DFT results

With PBEsol, we obtain for the (010) surface of W3Ag (space group Cmmm) (6.6 Å film) a surface energy of 2.72 J/m².

Calculations on the (001) surface of WMo2Si6 (space group C222) (19.8 Å film) with r²SCAN (remark: doubtful: it includes the strain energy of another functional's geometry) yield a surface energy of 2.06 J/m².

As measured, Pt (Fm-3m) has a mean surface energy of 2.28 J/m² (at the melting point). With WC, we obtain for a (001)-oriented platinum surface (6.0 Å thin film) (remark: doubtful: it includes the strain energy of another functional's geometry) a surface energy of 2.23 J/m².

Calculations on a (100) slab of indium aluminum arsenide (InAl2As3) (space group I-4m2) (4.1 Å thin film) with PET-OMat-S (machine-learned potential) yield a surface energy of 0.50 J/m².

With PBEsol, we obtain for a (11-20)-oriented Ge4SeSnTe4 surface (space group R3m) (8.4 Å thin film) a surface energy of 0.35 J/m².

With MACE-MPA-0 (machine-learned potential), we obtain for the (11-20) surface of CoAg (space group R-3m) (5.3 Å film) a surface energy of 1.02 J/m².

With BLYP, we obtain for a (010) slab of iron aluminum silicide (Fe3Al2Si3) (space group P-1) (11.8 Å thin film) (remark: doubtful: it includes the strain energy of another functional's geometry) a surface energy of 1.14 J/m².

With LDA, we obtain for a (010)-oriented N2OTi2 surface (space group Cc) (5.1 Å thin film) (remark: doubtful: it includes the strain energy of another functional's geometry) a surface energy of 1.66 J/m².

Calculations on a (110)-oriented titanium mononitride surface (10.5 Å thin film) with PET-OMAD-S (machine-learned potential) yield a surface energy of 3.04 J/m².

Calculations on a (010)-oriented scandium(III) selenide surface (space group Pnma) (5.7 Å thin film) with PW91 (remark: doubtful: it includes the strain energy of another functional's geometry) yield a surface energy of 0.61 J/m².

Calculations on the (010) surface of TiSi (space group Cmmm) (16.5 Å film) with MACE-MPA-0 (machine-learned potential) yield a surface energy of 1.22 J/m².

With PBE, we obtain for a (100) slab of magnesium copper phosphide (MgCuP) (space group Pnma) (12.9 Å thin film) (remark: doubtful: it includes the strain energy of another functional's geometry) a surface energy of 0.88 J/m².

With PBEsol, we obtain for the (001) surface of ZrPt (space group Cmcm) (6.4 Å film) a surface energy of 2.14 J/m².

Calculations on a (110)-oriented beta-magnesium silicide surface (11.2 Å thin film) with r²SCAN yield a surface energy of 0.93 J/m².

Calculations on a (110)-oriented aluminum arsenide surface (4.1 Å thin film) with LAK (remark: doubtful: it includes the strain energy of another functional's geometry) yield a surface energy of 0.70 J/m².

Calculations on a (010) slab of scandium manganese nickel phosphide (ScMnNi2P2) (space group Pmc21) (20.6 Å thin film) with PBE (remark: doubtful: it includes the strain energy of another functional's geometry) yield a surface energy of 1.80 J/m².